Computed values

DD-PBE0 on HSE06 geometries run on diamond cubic silicon, Se at a substitutional site (SeSi), charge +1, spin 1/2, about Td symmetry, nucleus: Si with 3 Si at 2.34 Å and 1 Se at 2.53 Å, with the most spin, mean of 4 alike finished: integrated spin magnetization in the atom's Voronoi volume = 0.108 electrons
r2SCAN+rVV10 run on La2O3 in the amorphous state, reaction La-O + HF → La-F + H-O of one molecule with one La-O bond, at one 2.39 Å bond picked for a low transition state and for a low product, with the attacked La bonded to 6 O, and the leaving O to 3 La at angles of 105° and 106° to the bond, in the product (remark: a learned potential made the glass; other bonds change too; the molecule falls apart with no barrier; the attacked bond doesn't fully break) finished: Bader effective charge of the La being attacked = 2.14 e, Bader charge q(O) of the leaving atom = -1.41 e, Bader charge on the F atom of the molecule = -0.83 e, partial charge (Bader) on the transferred H = 0.64 e
B3LYP-D4/C-PCM with no outer waters run on [FeF2(H2O)4] species in an aqueous medium, six-coordinate octahedral, quintet spin state finished: maximum harmonic vibrational wavenumber = 3838 cm⁻¹
r2SCAN+rVV10 run on bare Mo(110), reaction [C4H9S]* + MoCl5 → Cl* + [C4H9S]MoCl4* at a full inhibitor layer of butanethiol (bound by BuSH → C4H9S* + ½ H2; 5.9 per nm²), 1.54 nm² cell (remark: not checked against measurements) finished: energy change of reaction from isolated reactants to adsorbed products = -0.98 eV, reaction energy between isolated reactants and isolated products = 1.04 eV
transition-state theory on HSE06-D3(BJ)//r2SCAN+rVV10 with a ωB97M-V cluster correction run on amorphous SiO2 with 1.4 free OH per nm², etch step (*O)3Si(OH) + HF(g) + HF(g) → (*O)3SiF + HF(g) + H2O(g) (HF replacing OH, with a second HF as the proton's relay), at the Si that starts bonded to O at 1.62, O at 1.64, O at 1.64 and O at 1.66 Å, whose 1.62 Å bond breaks, 1.45 nm² cell (remark: r2SCAN+rVV10 missed its lab check on barriers; one patch of a glass that a learned potential made; one site of one small amorphous model; other bonds change too; the surface is metastable, as it has a lower form) finished: log10(k/s⁻¹) for barrier crossing from the adsorbed state at 25 °C = 0.9, log10(k/s⁻¹) for barrier crossing from the adsorbed state at 250 °C = 5.3, log10(k/s⁻¹) for barrier crossing from the adsorbed state at 600 °C = 7.6
LAK on r2SCAN geometries run on a-In–Ga–Zn–O with cation ratio In:Ga:Zn = 1:2:1, Ga atom (bonded to 4 O; 2.60 Å from the defect) at an O vacancy (charge +2; the missing O was bonded to 2 Ga and 1 Zn; nearest metals Zn at 2.2 Å, Ga at 2.3 Å, Ga at 2.6 Å, Zn at 3.3 Å and Zn at 3.5 Å) (remark: such values missed their lab check; a learned potential made the glass) finished: ⁷¹Ga quadrupolar coupling constant C_Q = 30.5 MHz
ωB97M-V//ωB97X-D3(BJ) run on gaseous In(dmp), name: (3-dimethylaminopropyl)indium finished: C 2p AO contribution to the ionized MO (vertical ionization) = 33 %, In 5p AO contribution to the ionized MO (vertical ionization) = 28 %, In 5s AO contribution to the ionized MO (vertical ionization) = 26 %, C 2s AO contribution to the ionized MO (vertical ionization) = 4 %, proportion of the orbital vacated on vertical ionisation lying outside the occupied shells of the free atoms = 4 %, r_rms (ionized orbital, vertical ionization) = 2.1 Å
RPBE run on single Mo adatom on Ru(0001) with Pt in a quarter of its top layer (remark: not checked against measurements; the added element's arrangement is assumed) finished: hopping barrier along the easiest diffusion direction = 1.090 eV